First-principles data

Formula; Space group; System; Functional; Remark; Result
BaSnScNbO6; R3m; -; PBEsol; doubtful; hole mass (harmonic mean over directions) 1.074 m_e
Lu2YAlO6; R-3; -; r2SCAN; -; hole mass (harmonic mean over directions) 2.057 m_e
LiVSe2; R3m; biaxially strained by +1.5% in the (0001) plane; mBJ; -; hole mass (harmonic mean over directions) 1.393 m_e
C4H5N3O5; P-1; -; HLE16; doubtful; hole mass (harmonic mean over directions) 5.067 m_e
HfSn3S7Se; R3m; biaxially strained by -0.8% in the (0001) plane; PBEsol; -; "hole mass (harmonic mean over directions) 0.854 m_e; energy relative to the unstrained cell 0.916 meV/atom; mean in-plane stress, positive in tension -0.727 GPa"
C2Cl4N3P; Cmcm; -; SCAN+rVV10; -; hole mass (harmonic mean over directions) 2.096 m_e
C6H4Te4; P21/c; -; TASK; -; hole mass (harmonic mean over directions) 0.861 m_e
Hf4ZrSe10; -; sheet; optPBE-vdW; -; hole mass (harmonic mean over directions) 0.185 m_e
Au3AsS4; Pmn21; -; TPSS; doubtful: the gap is so narrow that the bands may be inverted; hole mass (harmonic mean over directions) 0.448 m_e
Cs2PbF2Br2Cl2; Fmmm; -; r2SCAN; doubtful; hole mass (harmonic mean over directions) 1.305 m_e
Mg2GaAl3O8; R3m; ε_biax = +2.4% in the (10-10) plane, all other strains zero; r2SCAN; -; "hole mass (harmonic mean over directions) 1.653 m_e; energy relative to the unstrained cell 15.22 meV/atom; mean in-plane stress, positive in tension 10.40 GPa"
Rb2CaCl2Br2; I4/mmm; -; PBEsol; -; "hole mass (harmonic mean over directions) 2.086 m_e; shear modulus (Hill average) 8.80 GPa; Young's modulus (Hill average) 22.84 GPa; elastic constant C11 45.55 GPa; elastic constant C12 6.81 GPa"
SnSiN2; Ima2; -; PBEsol; -; hole mass (harmonic mean over directions) 0.501 m_e
ScGaAl2O6; P-3m1; -; r2SCAN; -; hole mass (harmonic mean over directions) 0.914 m_e
CdPb2SnS4; C2/m; -; TM; -; hole mass (harmonic mean over directions) 0.323 m_e
Na2Ta2Se3S; P3m1; -; r2SCAN; -; hole mass (harmonic mean over directions) 0.661 m_e
C6H6N4O2; P-1; +1.5% biaxial strain in the (001) plane; rVV10; doubtful; hole mass (harmonic mean over directions) 4.305 m_e
MgAlInGeO6; R3; -; r2SCAN+rVV10; doubtful; hole mass (harmonic mean over directions) 1.873 m_e
Sc2TaNbO8; P2; -; PBEsol; doubtful; hole mass (harmonic mean over directions) 2.521 m_e
GeO2; C2/m; +1% uniaxial strain along [001]; PBEsol; doubtful; hole mass (harmonic mean over directions) 3.797 m_e
C6H4F4Br2N2; P-1; constrained to the C6H4F4I2N2 lattice; HSE06+D3; doubtful; hole mass (harmonic mean over directions) 2.994 m_e
BaBe2ZnB2O6F2; P-3; at 2 GPa; HSE06; doubtful; hole mass (harmonic mean over directions) 1.937 m_e
Cd5OSe4; I-4m2; -; PBEsol; doubtful: the gap is so narrow that the bands may be inverted; hole mass (harmonic mean over directions) 0.085 m_e
Li2CdSTe; P3m1; -; r2SCAN; -; hole mass (harmonic mean over directions) 0.380 m_e